Calculated properties

We ran SCAN on a neutral Ti vacancy in Ti2CS in P63/mmc (32-atom cell, from the pure elements) (remark: doubtful: it includes the strain energy of another functional's geometry) and found that its defect formation enthalpy ΔH$_{f}$ is 4.62 eV.